Computed values

compound & symmetry & theory & remark & energy of formation [eV/atom] \\
\hline
Y2AsSb & #187 & PET-MAD-S 1.6 (machine-learned potential) & - & -1.5 \\
YAg5 & C2/m & SevenNet-0 (machine-learned potential) & - & -0.1 \\
silver thioarsenate & #31 & HSE06 & - & -0.2 \\
Cu3Au-type InSc3 & - & optPBE-vdW & - & -0.3 \\
Ni5Rh3 & #65 & MACE-MPA-0 (machine-learned potential) & - & 0.0 \\
AgIr2Mg6 & #164 & HSE06 & - & -0.3 \\
In2Au5Ag & #25 & r²SCAN-L & doubtful: it includes the strain energy of another functional's geometry & -0.1 \\
ScPbIO6 & P312 & r2SCAN & - & -1.7 \\
KClF6 & #166 & BEEF-vdW & - & -1.2 \\
Bi2Sn2Ag3Cu3 & #6 & r2SCAN & - & 0.2 \\
CaSr2I6 & #12 & PET-OMat-S+D3(BJ) (machine-learned potential) & - & -2.0 \\
InScN2 & #156 & SevenNet-l3i5 (machine-learned potential) & - & -0.8 \\